Calculated properties

Mn2Sb(100) surface (#129), 9.7 Å thick; PBEsol (remark: not the ground state); electronic density of states near the Fermi level (within about 0.2 eV): 1.163 states/eV per atom; spin polarisation of the electronic states near the Fermi level: 8.60 %; maximum site-projected spin moment: 3.582 μB
In2AlNSb2(100) surface (#119), 8.2 Å thick; LDA; electronic density of states near the Fermi level (within about 0.2 eV): 0.166 states/eV per atom
hcp Re (P63/mmc), (10-11) surface, 10.5 Å film; PBEsol; electronic density of states near the Fermi level (within about 0.2 eV): 0.968 states/eV per atom
Fe3Pt, slab cut parallel to the (111) plane, ≈11 Å thick, Fe → Ru substitution at the outermost Fe sites; revPBE; electronic density of states near the Fermi level (within about 0.2 eV): 1.319 states/eV per atom; spin polarisation of the electronic states near the Fermi level: 5.87 %; maximum site-projected spin moment: 2.684 μB
Cu3Sn (#194); WC; electronic density of states near the Fermi level (within about 0.2 eV): 0.263 states/eV per atom
TiNbSi4 (#22); PBE; electronic density of states near the Fermi level (within about 0.2 eV): 0.256 states/eV per atom
VSiC2 (#160); PBE; electronic density of states near the Fermi level (within about 0.2 eV): 0.520 states/eV per atom; average Fermi velocity: 2.612 10⁵ m/s
NbPSe(001) surface (#71), 18.6 Å thick; LDA; electronic density of states near the Fermi level (within about 0.2 eV): 0.528 states/eV per atom
AuIn2 (#129); r2SCAN+rVV10; electronic density of states near the Fermi level (within about 0.2 eV): 0.379 states/eV per atom
Pt2Al3(10-10) surface (#164), 14.6 Å thick; PBE; electronic density of states near the Fermi level (within about 0.2 eV): 0.233 states/eV per atom
α-Ta(110) surface, 16.4 Å thick; PW91; electronic density of states near the Fermi level (within about 0.2 eV): 1.322 states/eV per atom
NbS2 (#194), 2D form, layer count 1; LDA; electronic density of states near the Fermi level (within about 0.2 eV): 0.857 states/eV per atom
rhombohedral Sb (R-3m), (0001) surface, 7.4 Å film; PBEsol+SOC (remark: doubtful); electronic density of states near the Fermi level (within about 0.2 eV): 0.097 states/eV per atom
Pd(111) surface, 11.2 Å thick; r²SCAN; electronic density of states near the Fermi level (within about 0.2 eV): 2.096 states/eV per atom
Ta2CSe(11-20) surface (#187), 4.8 Å thick; PBE; electronic density of states near the Fermi level (within about 0.2 eV): 0.620 states/eV per atom
SrMn2P2(11-20) surface (#164), 5.7 Å thick; r²SCAN; electronic density of states near the Fermi level (within about 0.2 eV): 0.492 states/eV per atom; spin polarisation of the electronic states near the Fermi level: 38.45 %; maximum site-projected spin moment: 3.118 μB
TiNbRu2(110) surface (#225), 4.4 Å thick; LDA (remark: doubtful); electronic density of states near the Fermi level (within about 0.2 eV): 0.864 states/eV per atom
Li3In (I4/mmm), (100) surface, 8.4 Å film; PBE; electronic density of states near the Fermi level (within about 0.2 eV): 0.445 states/eV per atom
TiPdGe (#189); PBE; electronic density of states near the Fermi level (within about 0.2 eV): 0.493 states/eV per atom
Fe2PBr (#99), 2D form, layer count 1; LDA; electronic density of states near the Fermi level (within about 0.2 eV): 0.709 states/eV per atom; spin polarisation of the electronic states near the Fermi level: -2.02 %; maximum site-projected spin moment: 2.323 μB
CuAl3(010) surface (#12), 9.8 Å thick; r²SCAN (remark: doubtful); electronic density of states near the Fermi level (within about 0.2 eV): 0.284 states/eV per atom
PtZnAl4, slab cut parallel to the (100) plane, ≈9 Å thick, Al → In substitution at the outermost Al sites; LDA; electronic density of states near the Fermi level (within about 0.2 eV): 0.484 states/eV per atom
PtPdGeSi(010) surface (#26), 6.1 Å thick; PBEsol; electronic density of states near the Fermi level (within about 0.2 eV): 0.441 states/eV per atom
Ba2PdO3, (100) film, about 10 Å thick; PBE; electronic density of states near the Fermi level (within about 0.2 eV): 0.323 states/eV per atom